DFT results

| compound | space group | system | method | result |
|---|---|---|---|---|
| OsSrRb2O6 | Fm-3m, no. 225 | - | DFT (PBEsol) | lowest optical phonon frequency at Γ (imaginary shown as negative) 75.33 1/cm; double refraction (ne − no) 0.000 |
| AuRb4I2Cl | P2/m, no. 10 | cell parameters taken from Cs4AuI2Cl | HISS | calculated Eg (direct) 3.864 eV |
| IO2F (iodine dioxide fluoride) | Cc, no. 9 | +3% biaxial strain parallel to (010) | rVV10 | mean atomic volume 17 Å3/atom |
| SnCu2Ni2 | I4mm, no. 107 | - | HSE06 hybrid DFT | calculated bandgap 0.0 eV |